First-principles data

RPBE//r2SCAN+rVV10 run on initially bare TiN(100), after adsorbing 1.4 F per nm², reaction 1/2 F2(g) → F(surface), 0.71 nm² cell (remark: not checked against measurements) finished: ΔEr averaged over coverage from 0 to this value = -4.14 eV
RPBE//r2SCAN+rVV10 run on initially clean Mo(110) after adsorption of 3.6 Br atoms per nm², reaction HBr(g) → Br(surface) + 1/2 H2(g), cell area 0.84 nm² (remark: r2SCAN+rVV10 missed its lab check) finished: ΔEr averaged over coverage from 0 to this value = -1.88 eV
HSE06//r2SCAN+rVV10 run on hydroxylated m-HfO2(001) (7.6 bridging OH/nm²) after adsorption of 1.9 HF/nm², reaction HF(g) → HF(surface, split or whole), cell area 1.05 nm² (remark: not checked against measurements) finished: ΔEr averaged over coverage from 0 to this value = -1.46 eV, incremental reaction energy, averaged from 0.9 per nm² up to this coverage = -1.60 eV
r2SCAN+rVV10 run on initially clean Ni(111) after adsorption of 14.4 S atoms per nm², reaction S(g) → S(surface), cell area 0.62 nm² (remark: this method missed its lab check; a rebuilt layer, which a real surface needn't reach) finished: ΔEr averaged over coverage from 0 to this value = -4.42 eV
RPBE//r2SCAN+rVV10 run on initially bare Al(111), after adsorbing 14.5 O per nm², reaction H2O(g) → O(surface) + H2(g), 0.83 nm² cell (remark: r2SCAN+rVV10 missed its lab check) finished: ΔEr averaged over coverage from 0 to this value = -1.90 eV
r2SCAN+rVV10 run on bare InP(110) following chlorine adsorption, 12.2 × 10¹⁴ cm⁻² Cl added, reaction Cl(g) → Cl(surface), cell area 1.47 nm² (remark: this method missed its lab check on metals; a rebuilt layer, which a real surface needn't reach) finished: ΔEr averaged over coverage from 0 to this value = -3.07 eV
RPBE//r2SCAN+rVV10 run on restructured, fluorinated β-Ga2O3(010) surface bearing terminal and bridging fluorine, after uptake of 1.5 HF molecules per nm², reaction HF(g) → HF(surface, split or whole), cell area 1.37 nm² (remark: not checked against measurements; a rebuilt layer, which a real surface needn't reach) finished: ΔEr averaged over coverage from 0 to this value = -0.35 eV, incremental reaction energy, averaged from 0.7 per nm² up to this coverage = -0.37 eV
r2SCAN+rVV10 run on AlN(0001), with NH2 on three in four of the top Al atoms and NH3 on the rest, after replacing 6.0 NH2 per nm² by F, reaction NH2(surface) + HF(g) → F(surface) + NH3(g), 1.00 nm² cell (remark: not checked against measurements; the polar slab has an unscreened field) finished: ΔEr averaged over coverage from 0 to this value = -1.54 eV, incremental reaction energy, averaged from 3.0 per nm² up to this coverage = -1.44 eV
HSE06//r2SCAN+rVV10 run on hydroxylated (0001) surface of α-Al2O3 (15.3 bridging OH per nm²) after OH-to-F exchange of 10.2 per nm², reaction OH(surface) + 1/2 F2(g) → F(surface) + 1/2 O2(g) + 1/2 H2(g), cell area 1.37 nm² (remark: not checked against measurements) finished: ΔEr averaged over coverage from 0 to this value = -0.87 eV
rev-vdW-DF2//r2SCAN+rVV10 run on bare NiAl(110) following sulfur adsorption, 13.0 × 10¹⁴ cm⁻² S added, reaction H2S(g) → S(surface) + H2(g), cell area 0.92 nm² (remark: r2SCAN+rVV10 missed its lab check; a rebuilt layer, which a real surface needn't reach) finished: ΔEr averaged over coverage from 0 to this value = -1.12 eV
(RPA+rSE)@PBEsol//r2SCAN+rVV10 run on Si(111), with one H on each top Si atom, after adsorbing 0.9 HCl per nm², reaction HCl(g) → HCl(surface, split or whole), 1.15 nm² cell (remark: r2SCAN+rVV10 missed its lab check on metals; a rebuilt layer, which a real surface needn't reach) finished: ΔEr averaged over coverage from 0 to this value = -0.31 eV
HSE06//r2SCAN+rVV10 run on α-MoO3(010) (initially bare) after replacement of 10.8 O/nm² with 2 F per O, reaction O(surface) + 2 HF(g) → 2 F(surface) + H2O(g), cell area 1.29 nm² (remark: not checked against measurements; a rebuilt layer, which a real surface needn't reach; the slab may be too thin) finished: ΔEr averaged over coverage from 0 to this value = -0.39 eV, incremental reaction energy, averaged from 7.0 per nm² up to this coverage = -0.28 eV
RPBE//r2SCAN+rVV10 run on (010)-oriented NiSi (Pnma axes, b shortest) with 3.5 bromine atoms per square nanometer adsorbed on its previously bare surface, reaction 1/2 Br2(g) → Br(surface), cell area 1.13 nm² (remark: not checked against measurements; a rebuilt layer, which a real surface needn't reach; the starting surface has a lower form) finished: ΔEr averaged over coverage from 0 to this value = -1.52 eV, incremental reaction energy, averaged from 0.9 per nm² up to this coverage = -1.47 eV
rev-vdW-DF2//r2SCAN+rVV10 run on monolayer MoS2 with 2.9 × 10¹⁴ cm⁻² of adsorbed fluorine, reaction 1/2 F2(g) → F(surface), cell area 1.40 nm² (remark: not checked against measurements; a rebuilt layer, which a real surface needn't reach; its electronic state is in doubt) finished: ΔEr averaged over coverage from 0 to this value = -1.27 eV, incremental reaction energy, averaged from 1.4 per nm² up to this coverage = -1.67 eV
r2SCAN+rVV10 run on hydroxylated anatase TiO2(001) (4.7 nm⁻² terminal OH) with 1.6 nm⁻² adsorbed HCl, reaction HCl(g) → HCl(surface, split or whole), cell area 1.28 nm² (remark: not checked against measurements) finished: ΔEr averaged over coverage from 0 to this value = -1.11 eV, incremental reaction energy, averaged from 0.8 per nm² up to this coverage = -1.17 eV
r2SCAN+rVV10 run on fluorinated rutile SnO2 (110) facet (initially 4.7 bridging and 4.7 terminal F/nm²) at a surface uptake of 3.1 HF/nm², reaction HF(g) → HF(surface, split or whole), cell area 1.29 nm² (remark: not checked against measurements; a rebuilt layer, which a real surface needn't reach; sensitive to the slab's thickness) finished: ΔEr averaged over coverage from 0 to this value = -0.57 eV, incremental reaction energy, averaged from 1.6 per nm² up to this coverage = -0.65 eV
RPBE//r2SCAN+rVV10 run on initially clean Au(100) after adsorption of 5.9 Br atoms per nm², reaction HBr(g) → Br(surface) + 1/2 H2(g), cell area 1.34 nm² (remark: r2SCAN+rVV10 missed its lab check) finished: ΔEr averaged over coverage from 0 to this value = -0.20 eV
r2SCAN+rVV10 run on (0001)-oriented α-quartz SiO2 taken from a bare surface of siloxane bridges to a loading of 2.8 adsorbed HBr per nm², reaction HBr(g) → HBr(surface, split or whole), cell area 1.44 nm² (remark: not checked against measurements; a rebuilt layer, which a real surface needn't reach) finished: ΔEr averaged over coverage from 0 to this value = -0.61 eV, incremental reaction energy, averaged from 1.4 per nm² up to this coverage = -0.46 eV
r2SCAN+rVV10 run on initially clean Cu(111) after adsorption of 6.1 Br atoms per nm², reaction 1/2 Br2(g) → Br(surface), cell area 0.66 nm² (remark: this method missed its lab check) finished: ΔEr averaged over coverage from 0 to this value = -2.23 eV, incremental reaction energy, averaged from 4.6 per nm² up to this coverage = -2.26 eV
r2SCAN+rVV10 run on Ge(111) with one H on every top Ge atom after H→I exchange of 4.8 per nm², reaction H(surface) + HI(g) → I(surface) + H2(g), cell area 1.25 nm² (remark: this method missed its lab check on metals) finished: ΔEr averaged over coverage from 0 to this value = -0.94 eV, incremental reaction energy, averaged from 2.4 per nm² up to this coverage = -0.82 eV
RPBE//r2SCAN+rVV10 run on H-terminated Si0.5Ge0.5(100)-(2×1) (one H per dimer atom) after adsorption of 1.6 O atoms/nm², reaction 1/2 O2(g) → O(surface), cell area 1.23 nm² (remark: r2SCAN+rVV10 missed its lab check on metals; a rebuilt layer, which a real surface needn't reach; one random arrangement of the alloy) finished: ΔEr averaged over coverage from 0 to this value = -3.03 eV, incremental reaction energy, averaged from 0.8 per nm² up to this coverage = -3.08 eV
rev-vdW-DF2//r2SCAN+rVV10 run on initially bare Pt(110), after adsorbing 13.8 Cl per nm², reaction 1/2 Cl2(g) → Cl(surface), 0.87 nm² cell (remark: r2SCAN+rVV10 missed its lab check; a rebuilt layer, which a real surface needn't reach; its electronic state is in doubt; r2SCAN+rVV10's magnetism here may be an artefact) finished: ΔEr averaged over coverage from 0 to this value = -1.25 eV, incremental reaction energy, averaged from 9.2 per nm² up to this coverage = -0.61 eV
HSE06//r2SCAN+rVV10 run on initially bare monoclinic ZrO2 (-111) surface after exchanging 0.8 O nm⁻² for 2 Cl apiece, reaction O(surface) + 2 HCl(g) → 2 Cl(surface) + H2O(g), cell area 1.33 nm² (remark: not checked against measurements) finished: ΔEr averaged over coverage from 0 to this value = -2.06 eV
r2SCAN+rVV10 run on initially clean Ag(111) after adsorption of 10.4 Cl atoms per nm², reaction HCl(g) → Cl(surface) + 1/2 H2(g), cell area 0.86 nm² (remark: this method missed its lab check; a rebuilt layer, which a real surface needn't reach) finished: ΔEr averaged over coverage from 0 to this value = -0.64 eV